Simulation summary

| compound | symmetry | method | density of states within about 0.2 eV of the Fermi energy [states/eV per atom] |
|---|---|---|---|
| LuTiSO6 | P312, trigonal | PBE | 0.482 |